Computed values

| formula | case | functional | result |
|---|---|---|---|
| second intermediate in the aqueous cleavage of the B-O bond of B(OH)F-OSi(OH)3 (a cluster model of borosilicate glass) by F⁻ with NH4⁺ | 3 further explicit waters, etchant at 1 mol/L, its parts already together, associative path; at this point: adduct | B3LYP-D4/C-PCM | B-O distance (bond to the leaving group) 1.533 Å |
| reactant complex of the gas-phase ligand exchange Ir(hfac)(CO)2 + BH3 → IrH(CO)2 + BH2OC(CF3)(CHC(CF3)(O)) | singlet; hfac: hexafluoroacetylacetonate | ωB97X-D3(BJ) | B-O distance (bond that the reaction forms) 3.20 Å; B-O Mayer bond order (bond that the reaction forms) 0.00 |